DFT results

Calculations on hexagonal ScZrSnN (P-6m2, no. 187) with SevenNet-0 (machine-learned potential) yield an elastic constant C44 of 44.84 GPa, a Poisson's ratio (Hill average) of 0.363, a longitudinal speed of sound in a polycrystal of 5.420 km/s, a transverse speed of sound in a polycrystal of 2.514 km/s and an elastic Debye temperature of 325.7 K.

With DFT (r2SCAN), we obtain for Rb2Ca2SbBi (P4mm) (+3% uniaxial strain along [100], other dimensions held) a calculated band gap of 1.60 eV.